{"compound": "ordered Mo0.5W0.5O3", "space_group": "P4mm", "system": "-3.6% strain along the [110] axis, no transverse cell relaxation", "method": "PBE", "shortest center-to-vertex distance in the O coordination polyhedron [Å]": 1.710}
{"compound": "ordered Ge0.5Si0.5O2", "space_group": "C2", "method": "PBE", "shortest center-to-vertex distance in the O coordination polyhedron [Å]": 1.617, "maximum first-shell bond length around oxygen [Å]": 1.757}
{"compound": "Ag2GaAlO4 (silver gallium aluminum oxide)", "space_group": "C2/m", "method": "PBEsol", "shortest center-to-vertex distance in the O coordination polyhedron [Å]": 1.926, "maximum first-shell bond length around oxygen [Å]": 1.999}
{"compound": "BaTi2O5 (barium titanium oxide)", "space_group": "C2/m", "method": "PBE", "shortest center-to-vertex distance in the O coordination polyhedron [Å]": 1.736, "maximum first-shell bond length around oxygen [Å]": 2.203}
{"compound": "ordered Ge0.25Si0.75O2", "space_group": "C2", "method": "PBEsol", "shortest center-to-vertex distance in the O coordination polyhedron [Å]": 1.630, "maximum first-shell bond length around oxygen [Å]": 1.762}
{"compound": "tetragonal BaTiO3", "space_group": "P4mm", "system": "(110) biaxial strain, ε∥ = +1.6%, ε⊥ = 0", "method": "r2SCAN", "remark": "doubtful", "shortest center-to-vertex distance in the O coordination polyhedron [Å]": 1.824, "maximum first-shell bond length around oxygen [Å]": 2.323}
{"compound": "ordered Sn0.25Ge0.75O2", "space_group": "P2", "method": "PBEsol", "shortest center-to-vertex distance in the O coordination polyhedron [Å]": 1.859, "maximum first-shell bond length around oxygen [Å]": 2.100}
{"compound": "WReO6 (tungsten rhenium oxide)", "space_group": "P4/mmm", "system": "-3.6% isotropic strain within the (001) plane", "method": "PBE", "remark": "doubtful", "shortest center-to-vertex distance in the O coordination polyhedron [Å]": 1.831}
{"compound": "tetragonal CsO2", "space_group": "I4/mmm", "system": "-2% isotropic strain within the (001) plane", "method": "r2SCAN", "remark": "doubtful", "shortest center-to-vertex distance in the O coordination polyhedron [Å]": 1.328, "maximum first-shell bond length around oxygen [Å]": 1.328}
{"compound": "LiV2O4", "space_group": "P21/m", "method": "PBE", "shortest center-to-vertex distance in the O coordination polyhedron [Å]": 1.904, "maximum first-shell bond length around oxygen [Å]": 2.201}
{"compound": "V6O13 (vanadium oxide)", "space_group": "C2/m", "method": "PBE", "shortest center-to-vertex distance in the O coordination polyhedron [Å]": 1.644, "maximum first-shell bond length around oxygen [Å]": 2.093}
{"compound": "GeZr2O6", "space_group": "C2", "method": "PBE", "shortest center-to-vertex distance in the O coordination polyhedron [Å]": 1.774, "maximum first-shell bond length around oxygen [Å]": 1.970}
{"compound": "InCu7O4 (indium copper oxide)", "space_group": "C2/m", "method": "PBE", "shortest center-to-vertex distance in the O coordination polyhedron [Å]": 1.854, "maximum first-shell bond length around oxygen [Å]": 1.889}
{"compound": "SnWO5 (tin tungsten oxide)", "space_group": "Pm", "method": "PBE", "shortest center-to-vertex distance in the O coordination polyhedron [Å]": 1.807, "maximum first-shell bond length around oxygen [Å]": 2.207}
{"compound": "GeSi2O6", "space_group": "C2", "method": "PBE", "shortest center-to-vertex distance in the O coordination polyhedron [Å]": 1.638}
{"compound": "ordered Ta0.5Nb0.5O2", "space_group": "P2_1/c", "method": "r2SCAN", "shortest center-to-vertex distance in the O coordination polyhedron [Å]": 2.000, "maximum first-shell bond length around oxygen [Å]": 2.101}
{"compound": "Ba2BiNbO6 (barium bismuth niobium oxide)", "space_group": "Amm2", "method": "r2SCAN", "remark": "doubtful", "shortest center-to-vertex distance in the O coordination polyhedron [Å]": 1.857, "maximum first-shell bond length around oxygen [Å]": 2.283}
{"compound": "ordered Ge0.75Si0.25O2", "space_group": "C2", "method": "PBE", "shortest center-to-vertex distance in the O coordination polyhedron [Å]": 1.635, "maximum first-shell bond length around oxygen [Å]": 1.769}
{"compound": "wolframite-type ScTaO4", "space_group": "P2/c", "method": "PBEsol", "shortest center-to-vertex distance in the O coordination polyhedron [Å]": 1.897, "maximum first-shell bond length around oxygen [Å]": 2.161}
{"compound": "TiSi2O6", "space_group": "C2", "method": "PBE", "shortest center-to-vertex distance in the O coordination polyhedron [Å]": 1.630, "maximum first-shell bond length around oxygen [Å]": 1.814}
{"compound": "ordered Hf0.25Zr0.75O2", "space_group": "C2/m", "method": "PBEsol", "shortest center-to-vertex distance in the O coordination polyhedron [Å]": 2.079, "maximum first-shell bond length around oxygen [Å]": 2.104}
{"compound": "Ag2ZnO2 (silver zinc oxide)", "space_group": "P2_1/c", "method": "PBE", "shortest center-to-vertex distance in the O coordination polyhedron [Å]": 1.955, "maximum first-shell bond length around oxygen [Å]": 2.249}
{"compound": "In2GaAlO6 (indium gallium aluminum oxide)", "space_group": "Cm", "method": "PBEsol", "shortest center-to-vertex distance in the O coordination polyhedron [Å]": 1.861, "maximum first-shell bond length around oxygen [Å]": 2.367}
{"compound": "W2CO", "space_group": "Cc", "method": "PBE", "shortest center-to-vertex distance in the O coordination polyhedron [Å]": 2.170, "maximum first-shell bond length around oxygen [Å]": 2.426}